Calculated properties

## adsorbate-free monoclinic HfO$_2$($\bar{1}$11) surface, ordered monolayer of the thiol C12H10S (R-SH → RS* + H*, R = biphenyl-4-yl, H* on a surface anion)
rev-vdW-DF2 results
remark: this kind of calculation missed its lab check; at one density or more, protons moved, so the layer isn't quite the equation's product
packing density with the lowest energy per molecule (out of 2.29 and 4.58): 2.29 molecules/nm²

## clean anatase TiO$_2$(101) surface, ordered monolayer of the thiol C10H5F17S (R-SH → RS* + H*, R = 1H,1H,2H,2H-perfluorodecyl, H* on a surface anion)
rev-vdW-DF2 results
remark: this kind of calculation missed its lab check; at one density or more, protons moved, so the layer isn't quite the equation's product
packing density with the lowest energy per molecule (out of 2.07, 2.58 and 3.45): 2.58 molecules/nm²

## (111) face of bare copper, ordered monolayer of the carboxylic acid C7H5F9O2 (R-COOH → RCOO* + ½ H2, R = 1H,1H,2H,2H-perfluorohexyl)
optB88-vdW on rev-vdW-DF2 geometries results
remark: this kind of calculation missed its lab check
packing density with the lowest energy per molecule (out of 2.6, 3.04 and 3.64): 3.64 molecules/nm²

## (0001) face of bare cobalt, ordered monolayer of the thiol C8H18S (R-SH → RS* + ½ H2, R = octyl)
r2SCAN+rVV10 on rev-vdW-DF2 geometries results
remark: this kind of calculation missed its lab check
packing density with the lowest energy per molecule (out of 3.81, 4.76 and 5.44): 5.44 molecules/nm²